When an O atom (bonded to 3 In and 1 Zn; 3.78 Å from the defect) at an O vacancy (charge +2; the missing O was bonded to 3 In and 1 Zn; nearest metals In at 2.2 Å, In at 2.4 Å, In at 2.8 Å, In at 3.3 Å and Zn at 3.5 Å) in amorphous InGaZnO4 with a low mass density of 5.53 g cm⁻³ is calculated with LAK on r²SCAN geometries (remark: such values missed their lab check; a learned potential made the glass; includes a lasting rearrangement of the glass), the C_Q(¹⁷O) is 2.43 MHz.
We ran LAK on r²SCAN geometries on an O atom (bonded to 2 Ga and 2 Zn; 2.88 Å from the defect) at an O vacancy holding one H (charge -1; as H on metal; the missing O was bonded to 2 Ga and 1 Zn; nearest metals Ga at 1.4 Å, Zn at 1.5 Å, Ga at 2.1 Å, Zn at 3.1 Å and Ga at 3.3 Å) in a-Ga-Zn-O (cation ratio Ga:Zn = 2:1) (remark: such values missed their lab check; a learned potential made the glass; metals trap two of the electrons, and in HSE06 such forms are almost never as stable as charge +1) and found that its C_Q(¹⁷O) is 3.20 MHz.
When an O atom (bonded to 2 In, 1 Ga and 1 Zn at 1.92 to 2.27 Å) in amorphous InGaZnO_x (In/Ga/Zn molar ratio 2/1/1) (defect-free quenched configuration #1) is calculated with r2SCAN (remark: such values missed their lab check; a learned potential made the glass), the C_Q(¹⁷O) is -2.80 MHz and the asymmetry ηQ of the quadrupole coupling tensor is 0.31.
When an O atom (bonded to 3 Ga; 3.29 Å from the defect) at an O vacancy holding one H (charge +1; as H on metal; the missing O was bonded to 3 Ga; nearest metals Ga at 1.8 Å, Ga at 1.9 Å, Ga at 2.4 Å, Ga at 3.3 Å and Ga at 3.6 Å) in amorphous Ga2O3 is calculated with LAK on r²SCAN geometries (remark: such values missed their lab check; a learned potential made the glass), the C_Q(¹⁷O) is 5.10 MHz.
When an O atom (bonded to 3 In and 1 Zn; 3.09 Å from the defect) at an O vacancy holding one H (charge -1; as H on metal; the missing O was bonded to 2 In and 1 Zn; nearest metals Ga at 1.1 Å, Zn at 1.8 Å, Zn at 2.0 Å, In at 3.3 Å and Zn at 3.4 Å) in amorphous InGaZnO_x (In/Ga/Zn molar ratio 3/1/1) is calculated with LAK on r²SCAN geometries (remark: such values missed their lab check; a learned potential made the glass; it may ionize in a larger cell; metals trap two of the electrons, and in HSE06 such forms are almost never as stable as charge +1), the C_Q(¹⁷O) is 3.05 MHz.
We ran r2SCAN on an O atom (bonded to 1 In and 2 Ga; 3.88 Å from the defect) at an O vacancy holding one H (charge +1; as H on metal; the missing O was bonded to 1 In and 2 Ga; nearest metals Ga at 1.8 Å, In at 2.2 Å, Ga at 2.9 Å, Ga at 3.4 Å and Ga at 3.6 Å) in amorphous InGaZnO_x (In/Ga/Zn molar ratio 2/3/1) (remark: such values missed their lab check; a learned potential made the glass; includes a lasting rearrangement of the glass) and found that its C_Q(¹⁷O) is 4.91 MHz and its asymmetry ηQ of the quadrupole coupling tensor is 0.76.
When an O atom (bonded to 2 In and 2 Zn; 3.64 Å from the defect) at an O vacancy holding two H (charge +2; as one H on metal and a hydroxyl; the missing O was bonded to 3 In and 1 Zn; nearest metals Zn at 1.9 Å, In at 2.1 Å, In at 2.2 Å, In at 2.4 Å and In at 3.6 Å) in amorphous In-Ga-Zn oxide (In:Ga:Zn = 4:1:1) is calculated with HSE06 on r²SCAN geometries (remark: such values missed their lab check; a learned potential made the glass), the C_Q(¹⁷O) is 2.30 MHz.
When an O atom (neighbours Zn at 1.88 Å (which has 3 O), Zn at 2.05 Å (5 O), In at 2.07 Å (4 O); H at 2.26 Å; 2.26 Å from the defect) at an O vacancy holding one H (charge -1; as H on metal; the missing O was bonded to 1 Ga and 2 Zn; nearest metals In at 1.6 Å, In at 1.8 Å, Zn at 1.9 Å, Zn at 3.5 Å and In at 3.6 Å) in amorphous InGaZnO_x (In/Ga/Zn molar ratio 5/1/3) is calculated with r2SCAN (remark: such values missed their lab check; a learned potential made the glass; it may ionize in a larger cell; metals trap two of the electrons, and in HSE06 such forms are almost never as stable as charge +1), the C_Q(¹⁷O) is 4.88 MHz and the asymmetry ηQ of the quadrupole coupling tensor is 0.54.
When an O atom (bonded to 2 In and 1 Zn; 3.91 Å from the defect) at interstitial H (charge -1; as H on metal; nearest metals Zn at 1.7 Å, In at 2.0 Å, Ga at 2.9 Å, Zn at 2.9 Å and Zn at 3.2 Å) in amorphous InGaZnO_x (In/Ga/Zn molar ratio 3/1/2) is calculated with r2SCAN (remark: such values missed their lab check; a learned potential made the glass; usually not the lowest form at this charge), the C_Q(¹⁷O) is -3.35 MHz and the asymmetry ηQ of the quadrupole coupling tensor is 0.82.
We ran HSE06 on r²SCAN geometries on an O atom (bonded to 2 In and 1 Ga; 3.17 Å from the defect) at interstitial H (charge -1; as H on metal; nearest metals In at 1.7 Å, In at 2.0 Å, Ga at 3.2 Å, Ga at 3.5 Å and In at 3.5 Å) in a-In-Ga-O (cation ratio In:Ga = 1:1) (remark: such values missed their lab check; a learned potential made the glass; usually not the lowest form at this charge; includes a lasting rearrangement of the glass) and found that its C_Q(¹⁷O) is 5.39 MHz.
When an O atom (bonded to 1 In, 1 Ga and 1 Zn at 1.82 to 2.15 Å) in amorphous InGaZnO_x (In/Ga/Zn molar ratio 4/2/3) (defect-free quenched configuration #6) is calculated with r2SCAN (remark: such values missed their lab check; a learned potential made the glass), the C_Q(¹⁷O) is 5.26 MHz and the asymmetry ηQ of the quadrupole coupling tensor is 0.53.
When an O atom (bonded to 2 In and 2 Ga at 1.97 to 2.28 Å) in amorphous In-Ga oxide (In:Ga = 1:2) (defect-free, quenched sample 1) is calculated with LAK on r²SCAN geometries (remark: such values missed their lab check; a learned potential made the glass), the C_Q(¹⁷O) is 1.43 MHz.
When an O atom (bonded to 2 In and 2 Ga; 3.22 Å from the defect) at interstitial H (charge -1; as a hydroxyl; nearest metals Ga at 2.4 Å, In at 2.5 Å, Ga at 2.8 Å, Ga at 2.9 Å and In at 3.0 Å) in amorphous InGaZnO_x (In/Ga/Zn molar ratio 1/2/1) is calculated with HSE06 on r²SCAN geometries (remark: such values missed their lab check; a learned potential made the glass; it may ionize in a larger cell; metals trap two of the electrons, and in HSE06 such forms are almost never as stable as charge +1; includes a lasting rearrangement of the glass), the C_Q(¹⁷O) is -2.38 MHz.
We ran r2SCAN on an O atom (bonded to 2 In and 2 Zn; 3.39 Å from the defect) at an O vacancy (charge 0; the missing O was bonded to 3 In; nearest metals In at 1.4 Å, In at 2.1 Å, In at 2.4 Å, In at 3.3 Å and In at 3.3 Å) in a-In-Zn-O (cation ratio In:Zn = 2:1) (remark: such values missed their lab check; a learned potential made the glass) and found that its C_Q(¹⁷O) is 2.56 MHz and its asymmetry ηQ of the quadrupole coupling tensor is 0.69.
We ran r2SCAN on an O atom (bonded to 2 In and 2 Zn; 3.56 Å from the defect) at an O vacancy holding two H (charge +2; as one H on metal and a hydroxyl; the missing O was bonded to 3 In and 1 Zn; nearest metals In at 1.9 Å, In at 2.3 Å, Zn at 2.6 Å, In at 2.8 Å and In at 3.4 Å) in amorphous In-Ga-Zn oxide (In:Ga:Zn = 10:1:1) (remark: such values missed their lab check; a learned potential made the glass) and found that its C_Q(¹⁷O) is 2.13 MHz and its asymmetry ηQ of the quadrupole coupling tensor is 0.32.
When an O atom (bonded to 3 In and 1 Zn; 2.81 Å from the defect) (the lower in coupling of 2 such) at an O vacancy holding one H (charge +1; as H on metal; the missing O was bonded to 4 In; nearest metals In at 2.2 Å, In at 2.3 Å, In at 2.5 Å, In at 2.7 Å and Zn at 2.9 Å) in a-In-Zn-O (cation ratio In:Zn = 5:1) is calculated with r2SCAN (remark: such values missed their lab check; a learned potential made the glass; the sign means little, as η is near 1), the C_Q(¹⁷O) is -2.34 MHz and the asymmetry ηQ of the quadrupole coupling tensor is 0.98.